Computed values

## amorphous oxide with a metal composition of In:Ga:Zn = 1:1:4, O atom (bonded to 1 In and 3 Zn; 3.99 Å from the defect) at an O vacancy (charge +2; the missing O was bonded to 1 In, 1 Ga and 1 Zn; nearest metals Ga at 1.9 Å, In at 2.1 Å, Zn at 2.3 Å, Zn at 3.2 Å and Zn at 3.3 Å)
HSE06 on r2SCAN geometries results
remark: such values missed their lab check; a learned potential made the glass; includes a lasting rearrangement of the glass
¹⁷O quadrupole coupling constant (C_Q): 3.20 MHz

## amorphous InGaZnO4 of low density (5.53 g/cm³), O atom (bonded to 2 In and 2 Zn; 3.34 Å from the defect) at an O vacancy holding one H (charge +1; as H on metal; the missing O was bonded to 3 Ga and 1 Zn; nearest metals Ga at 2.1 Å, Zn at 2.2 Å, Ga at 2.4 Å, Ga at 2.5 Å and Ga at 3.1 Å)
HSE06 on r2SCAN geometries results
remark: such values missed their lab check; a learned potential made the glass; the structure isn't a minimum in HSE06
¹⁷O quadrupole coupling constant (C_Q): 2.61 MHz